DFT results

* cubic Co (Fm-3m, cubic), freestanding 0.83-nm-diameter nanowire oriented along the [111] direction, temperature 300 K, axial current flow, 31 atoms in the 1D unit cell: DFT-PBEsol (remark: not checked against measurements; a lower magnetic state may have been missed) Sharvin conductance at a Fermi-level offset of -0.2 eV 5.33 G₀, Sharvin conductance at a Fermi-level offset of -0.1 eV 4.55 G₀, Sharvin conductance at a Fermi-level offset of +0.1 eV 4.49 G₀, Sharvin conductance at a Fermi-level offset of +0.2 eV 4.34 G₀
* sapphire (Al2O3), Zn dopant on an Al site paired with a Zn dopant on an Al site, charge +1, spin 3/2, about C1 symmetry, nucleus: O with 3 Al at 1.89 to 1.96 Å and 1 Zn at 2.14 Å, 2.48 Å from the atom with the most spin: DFT-HSE06 (remark: the ground state is unsure) Np↑ − Np↓ in the atom's PAW sphere 0.363 electrons
* an O vacancy holding one H in amorphous In-Si oxide (In:Si = 5:1), mean over sites: DD-PBE0 + transition-state theory with r²SCAN prefactors (remark: a learned potential made the glass; not checked against measurements; in r2SCAN it would probably ionise first at some sites) log₁₀ Γ (Γ in s⁻¹), minimum-barrier hop from metal-bonded H to hydroxyl, charge +1, T = 100 °C -2.4, log₁₀ Γ (Γ in s⁻¹), minimum-barrier hop from metal-bonded H to hydroxyl, charge +1, T = 250 °C 2.0, log₁₀ Γ (Γ in s⁻¹), minimum-barrier hop from metal-bonded H to hydroxyl, charge +1, T = 400 °C 4.5
* the reaction Pt(CH3)2(cod)* + H* → Pt(CH3)(cod)* + CH4* on Pt(111), cod: 1,5-cyclooctadiene: r²SCAN+rVV10//rev-vdW-DF2 (remark: this method puts whole depositions too far uphill) reaction energy for separately adsorbed reactants and products -0.34 eV
* a-ZrO2-coated a-Al2O3, O atom (bonded to 4 Zr at 2.08 to 2.36 Å; 2.3 Å from the defect's centre; 5.9 Å into the amorphous ZrO2 from the interface) at an O vacancy (charge 0; 5.6 Å into the amorphous ZrO2 from the interface) in a stack: r²SCAN ΔSCF on HSE06 geometries (remark: atoms' shifts narrowly missed their lab check; one small model of the interface) EB − ⟨EB⟩ for O 1s (average taken inside the amorphous ZrO2 without the defect) 0.49 eV
* Al–As bond cleavage in AlCl2(H2O)-AsH2 (a cluster model of AlAs) by H3PO4 in aqueous solution, 3 additional explicit H₂O, etchant at 1 mol L⁻¹, path starting with binding of the new group at the metal center: ωB97M-V/SMD//B3LYP-D4 (remark: this method missed its lab check; the metal has fewer neighbors than in many solids, so may react far more easily than its film; the metal may hold too few waters; ωB97M-V's barriers on metals are below measured ones) ΔG‡ at 25 °C (maximum rise in G from the reactants or any prior minimum) 51.2 kJ/mol, common logarithm of the transition-state theory (TST) rate per bond per second in 1 molar etchant at 25 °C 3.8
* SiH2Cl2/Cu(110), clean surface, coverage 0.93 per nm², reacted: split into SiH2Cl (on Cu) and Cl (on Cu), 1 Si-Cl bond opened: rev-vdW-DF2 (remark: the same calculation in r2SCAN+rVV10 missed its lab check; other products may be lower) reactive chemisorption energy, gas-phase reference (negative = exothermic) -1.55 eV
* aqueous conversion of [Hg(SO4)2(H2O)4]²⁻ (octahedral, singlet, ligand bound by 2 sulfuryl O) to [Hg(SO4)2(H2O)2]²⁻ (seesaw, singlet, ligand bound by 2 sulfuryl O), balanced by liquid water; ligand, in any protonation state: sulfate: r²SCAN-D4/SMD//B3LYP-D4 with no outer waters (remark: not checked against measurements) standard ΔG at 25 °C -6.8 kJ/mol